crystal; system; functional; remark; enthalpy relative to AbA BcB stacking [meV per unit cell]; interlayer separation measured between the facing planes of atoms [angstrom]
parallel-stacked bilayer MoS2 in AbA AbA registry; under a vertical pressure of 4 GPa, sites lettered from the bottom, anions in capitals; LDA; not checked against measurements; 213.56; 3.252